Computed values

* TlCaTmBr6 in #163: HSE06 hybrid DFT (remark: 4f levels left out) calculated least direct gap 4.90 eV, calculated band gap with spin-orbit coupling 4.41 eV, calculated least direct gap with spin-orbit coupling 4.49 eV
* Zr2Pd3Cu2 in #12: r2SCAN meta-GGA quadrupole coupling size (Cu) 7.68 MHz, highest NQR line (Cu) 4.41 MHz